Calculated properties

Calculations on AcNbO4 [I41/a] with r²SCAN yield an ε_elec from r2SCAN of 4.06. With r²SCAN, we obtain for KUOF5 [I4mm] an ε_elec from r2SCAN of 1.80. Calculations on KSe2Y [R-3m, #166] with r²SCAN yield an ε_elec from r2SCAN of 4.97. With r²SCAN, we obtain for BaF3Li [P6_3/mmc, #194] an ε_elec from r2SCAN of 2.49. With r²SCAN, we obtain for Na2ThF6 [P321] an ε_elec from r2SCAN of 2.29. Calculations on matlockite-type BaBrF with r²SCAN yield an ε_elec from r2SCAN of 3.10. Calculations on HfLi2MgO4 [I-4m2, #119] with r²SCAN yield an ε_elec from r2SCAN of 3.59. With r²SCAN, we obtain for AgBaFS [P4/nmm, #129] an ε_elec from r2SCAN of 4.70. With r²SCAN, we obtain for HfNF [R-3m] an ε_elec from r2SCAN of 5.09. Calculations on K3P7S19 [P21] with r²SCAN yield an ε_elec from r2SCAN of 4.71. Calculations on BaCu2ZrSe4 [C2/m] with r²SCAN yield an ε_elec from r2SCAN of 10.63. With r²SCAN, we obtain for chalcopyrite MgSiAs2 [I-42d] an ε_elec from r2SCAN of 8.63. With r²SCAN, we obtain for RbLiBeF4 [Pna21] an ε_elec from r2SCAN of 1.85. With r²SCAN, we obtain for Ag2S3Te [Cc, #9] an ε_elec from r2SCAN of 8.94. With r²SCAN, we obtain for LiMgAlH6 [P321] an ε_elec from r2SCAN of 3.75. With r²SCAN, we obtain for H4Na2Pd [P4/mmm, #123] an ε_elec from r2SCAN of 4.95.